crystal  space group  system  method  remark  result
B at the Σ5 (310)[001] symmetric tilt grain boundary in bcc W  -  interstitial, 3.15 solute atoms per nm²  DFT (r2SCAN)  the solute changed the boundary's structure  minimum B-W distance 2.32 angstrom; Bader-analysis charge state of the boron solute (negative = electrons gained) -1.21 e; expansion normal to the boundary relative to the clean boundary 0.08 angstrom
a-InZnO (In:Zn = 1:1)  -  In atom (bonded to 6 O at 2.04 to 2.48 Å), defect-free quenched configuration #7  r2SCAN with semicore states  such values missed their lab check, which had only other elements; a learned potential made the glass  nuclear quadrupole interaction constant C_Q(¹¹⁵In) -422 MHz
Zn4SeS3  P-43m  H_i, ordered alloy  DD-RSH-CAM  -  nearest-neighbour distance d_NN of H (neighbour: S), charge +1 1.34 angstrom; nearest-neighbour distance d_NN of H (neighbour: Zn), charge -1 1.90 angstrom
α-cristobalite SiO2(101) with 4.9 single silanols per nm²  -  C atom (in C2H5Cl3W; bonded to 3 H and C) of the adsorbed product of the step O-WCl4* + BEt3 → O-WEtCl3* + BEt2Cl (earlier: WCl5 binds at O-H and loses Cl as HCl), coverage 0.61 per nm²  PBEsol ΔSCF on r2SCAN+rVV10 geometries  its lab check passed, but had no case like this; the product may have lower forms  C 1s binding energy (referenced to the vacuum level of the adsorbate-free surface, calibrated to one measured line) 290.19 eV
AlN (wurtzite), Zr content 6.25% of cation sites, compensating cation vacancies 2.08% of cation sites  -  (0001) film, ε_xx = ε_yy = +2%, single SQS cell (Al44Zr3N48), lowest unconstrained switching pathway found, 48 f.u. switched  HSE06 on r2SCAN+rVV10 geometries  -  theoretical energy gap (at the transition state) 3.6 eV
wurtzite gallium(III) nitride  P6_3mc  F_i, defect charge +1, conc. 1E20 cm-3, w/o free-carrier scattering, directional avg.  r2SCAN + T-matrix and Boltzmann transport  this method missed its lab check on dopants that give free carriers; the defect's scattering is probably a little low; rough, as an atom is too loosely held to be harmonic; its structure depends on the supercell's size  lattice thermal conductivity at room temperature with defect scattering from force-constant changes only (defect mass neglected) 106 W/mK
a-InZnO (In:Zn = 5:1)  -  In atom (bonded to 5 O at 2.11 to 2.28 Å), defect-free quenched configuration #4  r2SCAN with semicore states  such values missed their lab check, which had only other elements; a learned potential made the glass  nuclear quadrupole interaction constant C_Q(¹¹⁵In) 348 MHz
HZO  Pc  (N_O + W_Hf) complex, polar orthorhombic phase, Hf and Zr in alternate (001) planes, charge -1, spin 1, on the O site with 2 Hf and 2 Zr at a mean 2.19 Å, about C1 symmetry, nucleus: N with 1 W at 2.05 Å, 2 Zr at 2.09 to 2.18 Å and 1 Hf at 2.19 Å, part of the defect, 2.05 Å from the atom with the most spin  r2SCAN on HSE06 geometries  in a test radical the isotropic part was over 25% off the all-electron value  isotropic part of the nitrogen-14 hyperfine tensor 0.24 MHz; ¹⁴N anisotropic hyperfine constant b (A∥ = a + 2b) -0.96 MHz